triclinic BaSiTe3 (P-1, No. 2) / PET-OMAD-S (machine-learned potential) / bulk modulus K 15 GPa
monoclinic Sn2BiSbSe5 (Cm, No. 8) / PET-OMAD-S+D3(BJ) (machine-learned potential) / bulk modulus K 44 GPa
rhombohedral ordered Ga0.4Al0.6 (R-3m, No. 166), substitutional lead on the aluminum site (next to 6 Al and 6 Ga), on 1 of 21 sublattice sites / DFT-r2SCAN / density of states N(E) averaged over approximately EF ± 0.4 eV 0.353 states/eV per atom
orthorhombic Pt3AgCu2Al2 (Pmmm, No. 47) / DFT-r2SCAN / a-axis length 3.910 Å / length of lattice vector b 4.001 Å / c 7.187 Å
monoclinic InAl4P3Sb2 (Cm, No. 8), substitutional carbon on the phosphorus site (site 3 of 3), on 1 of 9 sublattice sites / DFT-r2SCAN / ΔE_sub 2.17 eV
monoclinic BaAu11Zn (C2/m, No. 12), substitutional indium on the gold site (next to 8 Au and 2 Zn), 4.55% In-doped / DFT-r2SCAN / a-axis length 5.542 Å / length of lattice vector b 12.95 Å / c 7.449 Å / average distance from the dopant site to its 10 nearest neighbors 2.889 Å / relative variation of the volume per atom 1.573 %
Y5Ge3 (P63/mcm), neutral Y interstitial, 32-atom cell / DFT-r2SCAN / max. displacement of host atoms 0.981 Å
tetragonal Ru2CuZn9 (P4/mmm, No. 123), neutral ruthenium on the zinc site (site 4 of 4), 48-atom supercell / v2-sregTM / density of states N(E) averaged over approximately EF ± 0.4 eV 0.459 states/eV per atom
orthorhombic MoO2F2 (Cmcm, No. 63) / DFT-HSE06 / calculated electronic band gap 4.28 eV
rhombohedral Sr2Rh3Sn (R-3m, No. 166) / HSE12s / density of states N(E) averaged over approximately EF ± 0.4 eV 0.393 states/eV per atom
orthorhombic ZnGeN2 (Pna21), V substituting for Ge, 1 in 8 / SCAN+rVV10 / net spin magnetisation per cell 1 Bohr magnetons / largest single-site spin moment (m_max) 0.962 Bohr magnetons
monoclinic YWN3 (Pm, No. 6), substitutional oxygen on the nitrogen site (site 2 of 3), on 1 of 21 sublattice sites / DFT-PBEsol / ΔE_sub -2.78 eV
Nb3MoAl2C2 (P3m1), (11-20) surface, 6.1 Å film / r2SCAN+SOC / WF 3.56 eV
ScAl2In3N6 (P31m) / DFT-PBEsol / hole eff. mass (directional harmonic avg.) 0.554 m₀ / Voigt–Reuss–Hill shear modulus 64.48 GPa / isotropic Young's modulus in the Voigt–Reuss–Hill (VRH) scheme 170.1 GPa / highest zone-center phonon frequency of the computed cell 682.6 cm⁻¹ / ΔH_mix relative to AlInN2 (P3m1) and ScInN2 (P3m1) -8.797 meV atom⁻¹ / Voigt-Reuss-Hill Poisson ratio ν_VRH 0.319
monoclinic Ba2MgAl2As4 (C2/m, No. 12), neutral oxygen interstitial, 36-atom supercell / r2SCAN+D3(BJ)-ATM / calculated largest spacing between adjacent energy levels near the Fermi level 0.815 eV / calculated ε(lowest unoccupied) − ε(highest occupied) 0.815 eV
trigonal Pt2In3 (P-3m1, No. 164), substitutional arsenic on the platinum site, on 1 of 12 sublattice sites / DFT-r2SCAN / a-axis length 4.558 Å / c 5.702 Å / average distance from the dopant site to its 11 nearest neighbors 3.147 Å / relative variation of the volume per atom 1.984 %
monoclinic Y8IrZn2 (C2/m, No. 12) / DFT-PBEsol / density of states N(E) averaged over approximately EF ± 0.4 eV 0.890 states/eV per atom / Voigt–Reuss–Hill shear modulus 21.35 GPa / isotropic Young's modulus in the Voigt–Reuss–Hill (VRH) scheme 56.97 GPa / Voigt-Reuss-Hill Poisson ratio ν_VRH 0.334 / longitudinal wave velocity of the polycrystalline aggregate 3.742 km/s / polycrystalline transverse sound velocity 1.867 km/s
monoclinic Ta3NbSe3S3 (Pm, No. 6) / DFT-r2SCAN / mass density 8.341 g/cm^3 / average nearest-neighbour interatomic distance 2.491 Å / a-axis length 6.431 Å / length of lattice vector b 3.392 Å / c 9.126 Å / conventional unit cell angle β 104.3 °
orthorhombic Cs8Rb2KNaAs4 (Imm2, No. 44) / PET-OMAD-S (machine-learned potential) / polycrystalline transverse sound velocity 1.304 km/s / θD^el 124.0 K
cubic WIr3 (111) surface (Pm-3m, No. 221), 6.7 Å thick / DFT-PBEsol / WF 5.45 eV
HfZrSbAs (P-6m2), (11-20) surface, 3.9 Å film / PET-OMat-S (machine-learned potential) / E_surf 0.91 J/m²
orthorhombic In3GaP3Sb (Amm2, No. 38) / DFT-r2SCAN / θD^el 292.5 K
orthorhombic NaAlF4 (110) surface (Cmcm, No. 63), 7.1 Å thick / vdW-DF-cx (remark: doubtful: it includes the strain energy of another functional's geometry) / E_surf 0.74 J/m²
SrPd2As2P2 (Immm) / DFT (LDA) / density of states N(E) averaged over approximately EF ± 0.4 eV 0.294 states/eV per atom